Co1 Dy2 Ga8 (space group P4/mmm, No. 123) by r²SCAN => cell volume per atom 17.6 Å^3/atom
Er3 Se8 Tl3 Zr1 (space group R-3m, No. 166) by r²SCAN+rVV10 => cell volume per atom 28.9 Å^3/atom
Ga1 Np1 O6 Y1 (space group P-31c, No. 163) by r²SCAN => cell volume per atom 13.1 Å^3/atom
Ag12 Ga3 Mg1 (space group P4/mmm, No. 123) by r²SCAN => cell volume per atom 17.1 Å^3/atom